First-principles data

a-Al2O3 with an areal fluorine density of 7.2×10¹⁴ cm⁻², reaction Al(PMe3)* + PMe3(g) → Al(PMe3)2* at a top Al atom (originally bonded to 2 O and 2 F), surface area of 1.11 nm² per cell by HSE06-D3(BJ)//r2SCAN+rVV10 (remark: not checked against measurements; a state may be metastable; crowded by its periodic images; one patch of a glass that a learned potential made; the surface is metastable, as it has a lower form) → reaction energy of the ligand's uptake -0.24 eV